Computed values

Calculations on H in an interstitial position in LiAsF$_6$ (R$\bar{3}$, no. 148) with r²SCAN with HSE06 band edges yield an emission linewidth at 300 K for hole capture by the 0 charge state of 0.98 eV.
Calculations on Pb on Bi's site in YBiO3 (Pnma) (in the growth that favours it most) with r²SCAN with HSE06 band edges yield a formation energy (E$_F$ = E$_g$/2) of -0.33 eV.
With r²SCAN, we obtain for a Ba$_4$Bi$_2$O$_9$(10$\bar{2}$) slab (P$\bar{1}$, no. 2) (O termination above 2 O, from the bulk band edges) a valence band maximum below the vacuum level of 4.53 eV.
With r²SCAN with HSE06 band edges, we obtain for a vacancy on the F sublattice in Ba$_3$Sc(CO$_3$)F$_7$ (Cmcm, no. 63) (lattice site 16h, frac. coords 0.12 0.24 0.5, in the growth limit where the defect forms most readily) a formation energy (E$_F$ = E$_g$/2) of 0.47 eV.
Calculations on a NiIr$_2$F$_9$(01$\bar{1}$2) slab (P321, no. 150) (half a layer of NiF termination above F) with r²SCAN yield an E$_{surf}$ of 0.68 J m⁻².
With r²SCAN, we obtain for the (201) surface of Y3ZrN4 (Cmmm) (ending in Y3ZrN4 over Y3ZrN4) an E$_{surf}$ of 1.21 J m⁻².
Calculations on an excess electron self-trapped as a small polaron in Cd$_2$SiAs$_4$ (Pnma, no. 62) with r²SCAN (remark: no self-trapped carrier was found) yield a trapping energy E$_{trap}$ of 0.00 eV.
Calculations on an ordered Ba$_{0.75}$Sr$_{0.25}$S(111) slab (P4/mmm, no. 123) (half a layer of BaS termination above BaS and SrS) with r²SCAN+rVV10 yield an out-of-plane displacement of outer barium atoms (positive away from the slab centre) of 0.01 Å and an out-of-plane displacement of outer sulfur atoms (positive away from the slab centre) of 0.00 Å.
Calculations on Mg incorporated on the Ga sublattice in La$_3$GaO$_6$ (Cmc2$_1$, no. 36) with r²SCAN with HSE06 band edges yield an acceptor ionization energy (−/0) of 1.00 eV and a (−/0) level's depth below the conduction band minimum of 4.48 eV.
Calculations on a CuSCN(21$\bar{3}$0) slab (P6$_3$mc, no. 186) (CuSCN termination above CuSCN) with r²SCAN yield an E$_{surf}$ of 0.22 J m⁻².
With HSE06, we obtain for a Mg$_4$MnO$_5$(201) slab (C2/m, no. 12) (half a layer of Mn termination above O, from the bulk band edges) a valence band maximum below the vacuum level of 4.14 eV.
Calculations on an ordered Ba$_{0.5}$Ca$_{0.5}$O$_2$(110) slab (P$\bar{1}$, no. 2) (O termination above O and BaCa, from the bulk band edges) with HSE06 yield a valence band maximum below the vacuum level of 4.70 eV.
Calculations on H in an interstitial position in Rb$_2$WO$_4$ (C2/m, no. 12) with DD-RSH-CAM (remark: further charges may be stable) yield a (−/+) level relative to the valence band maximum of 6.19 eV and a (−/+) level's depth below the conduction band minimum of 2.55 eV.
Calculations on ZnIn$_2$SnP$_4$ (I$\bar{4}$2m, no. 121) with r²SCAN with HSE06 band edges yield a p-type doping limit above the VBM of 0.37 eV and an n-type doping limit below the CBM of 0.18 eV.
With r²SCAN, we obtain for a BaMg$_6$Ag$_4$(10$\bar{1}$0) slab (P$\bar{6}$m2, no. 187) (half a layer of Ba termination above Mg) a workfunction of 2.96 eV.
With r²SCAN, we obtain for the (101) surface of K4SnO4 (P-1) (ending in K over K and O) a calculated surface electronic gap of 2.82 eV.